Computed values

tetragonal CaZrMn4Si4 (space group P4/mmm), Hf replacing Zr (Hf_Zr), 1-in-4 replacement by HSE (remark: doubtful: it includes the strain energy of another functional's geometry) → substitution energy 0.50 eV
NbMo4Pt2Cu (space group P-4m2) by HSE → density of states within about 0.4 eV of the Fermi level 0.568 states/eV per atom
monoclinic Fe2Zr3Si4 (space group C2/m), (010) surface plane, slab thickness = 7.8 Å by GGA-PBEsol → work function 4.42 eV
In2GaP2As (space group Cm), Pb substituting for In (next to 1 As and 3 P), 1 in 12 by GGA-PBEsol → computed gap between filled and empty levels 0.000 eV
LiZrSe2 (space group P-3m1), (11-20) surface, 11.0 Å film by r2SCAN+SOC → density of states within about 0.2 eV of the Fermi level 0.375 states/eV per atom
monoclinic VAlO3 (space group P2_1/m), (010) surface plane, slab thickness = 12.2 Å by PBEsol+DMFT (remark: not the ground state) → computed band gap 1.69 eV
cubic Al4SbP3 (space group P-43m) by GGA-PBEsol → shear modulus (Hill average) 40.04 GPa, Young's modulus (Hill average) 102.2 GPa, energy of mixing from AlP and AlSb in the F-43m structure 59.32 meV/atom, Poisson's ratio (Hill average) 0.276, Vickers hardness (empirical estimate) 6.045 GPa, longitudinal speed of sound in a polycrystal 6.585 km/s
rhombohedral YC3O6H3 (space group R3m) by r²SCAN → lattice constant a 10.36 Å, lattice constant c 3.962 Å